First-principles data

CrB-type ScSi (010) surface by r²SCAN -> r²SCAN adsorption energy E_ads of molecularly adsorbed N2 -0.52 eV
Al4Mn (121) surface (I4/m) by r²SCAN -> r²SCAN adsorption energy E_ads of molecularly adsorbed N2 -0.14 eV
inverse perovskite InTi3N (100) surface by r²SCAN -> r²SCAN adsorption energy E_ads of molecularly adsorbed N2 -2.92 eV
PdTi6Ge (211) surface (Pm-3) by r²SCAN -> r²SCAN adsorption energy E_ads of molecularly adsorbed N2 -4.13 eV
InZr3N (100) surface (Pm-3m) by r²SCAN -> r²SCAN adsorption energy E_ads of molecularly adsorbed N2 -3.68 eV
Zr4CuTe8 (100) surface (F-43m) by r²SCAN -> r²SCAN adsorption energy E_ads of molecularly adsorbed N2 -0.32 eV
SnHf3N2 (10-10) surface (P6_3/mmc) by r²SCAN -> r²SCAN adsorption energy E_ads of molecularly adsorbed N2 -1.16 eV
GaCo5Mn4 (001) surface (P4/mmm) by r²SCAN -> r²SCAN adsorption energy E_ads of molecularly adsorbed N2 -0.27 eV